First-principles data

We ran optB88-vdW on rev-vdW-DF2 geometries on an ordered monolayer of the phosphonic acid C6H7O3P (R-PO(OH)2 → RPO3* + H2, R = phenyl) on bare Cu(111) (5.21 molecules per nm², 2 per cell) (remark: this kind of calculation missed its lab check; such changes were mostly too negative; noisy by about 0.05 eV; includes a rearrangement of the surface; without spin, though the layer may be magnetic) and found that its work function shift ΔΦ on coating is -0.85 eV.